Calculated properties

Q: What does r2SCAN+SOC give for the point defect Mo_Ti in hexagonal Ti3Ir2In3 (P-62m) (1/9 substitution) (remark: doubtful: it includes the strain energy of another functional's geometry)?
A: The substitution energy is 1.82 eV.

Q: What does r2SCAN+rVV10 give for rhombohedral Be6NiZn (R-3m)?
A: The formation energy is -0.08 eV per atom.

Q: What does PBEsol give for Si substituting for Ge (8-fold site) in CaZn4Ge3 (P4/mmm) (1 in 12)?
A: The density of states within about 0.4 eV of the Fermi level is 0.222 states/eV per atom.

Q: What does r2SCAN+D3(BJ)-ATM+SOC give for rhombohedral V6Au (10-10) (R-3) (d_slab = 16.1 Å)?
A: The work function is 4.31 eV.

Task: estimate the PBEsol result for monoclinic K2Na2ThO4 (001) (C2/m) (d_slab = 14.2 Å).
Answer: theoretical smallest direct gap 1.734 eV

Q: What does PBEsol give for monoclinic CaIn2Te2S2 (C2)?
A: The hole mass (harmonic mean over directions) is 1.182 m_e.

Task: estimate the PET-OMat-S+D3(BJ) (machine-learned potential) result for trigonal MgHgZn2Te4 (P3m1) (remark: without LO-TO splitting).
Answer: highest zone-center phonon 279 cm⁻¹

Task: estimate the HSE06 result for MnPd4Zn3 (Pmmm).
Answer: volume 14.5 Å³ per atom

Task: estimate the AM05 result for the point defect Ta_Hf (site 1 of 2) in hexagonal Hf4ZnC2Sb (P-6m2) (1/16 substitution) (remark: doubtful: it includes the strain energy of another functional's geometry).
Answer: substitution energy 0.76 eV

Task: estimate the r2SCAN result for a neutral Hf-on-Mn antisite in Hf4Mn (I4/m) (25-atom cell, Hf-rich).
Answer: formation energy 1.55 eV

Task: estimate the HSE06 result for the point defect Cu_Pd in hexagonal MgHfPd2 (P63/mmc) (1/16 substitution).
Answer: density of states within about 0.4 eV of the Fermi level 0.493 states/eV per atom

Task: estimate the rVV10 result for the point defect Sn_Si in hexagonal Ti4SiN3 (P63/mmc) (with 25% tin).
Answer: density of states within about 0.4 eV of the Fermi level 0.486 states/eV per atom

Q: What does PBEsol give for tetragonal Cu3SbTe4 (100) (I-42m) (d_slab = 15.1 Å)?
A: The work function is 4.91 eV.

Task: estimate the r2SCAN+rVV10 result for the (110) surface of Tl2ReCl2Br4 (C2/m) (23.0 Å film) (remark: not the ground state).
Answer: electron affinity 4.77 eV

Q: What does vdW-DF-C09 give for LaGa2SiGe (P3m1) (remark: doubtful: it includes the strain energy of another functional's geometry)?
A: The energy of mixing from LaGa2Ge2 and LaGa2Si2 in the P-3m1 structure is -0.923 meV/atom.

Q: What does PBEsol give for Pt substituting for Ir in UIrSi3 (I4mm) (1 in 5)?
A: The density of states within about 0.4 eV of the Fermi level is 1.371 states/eV per atom, the spin polarisation near the Fermi level is 65.65 %, the net spin moment of the cell is 10.64 μB and the largest spin moment on one atom is 2.003 μB.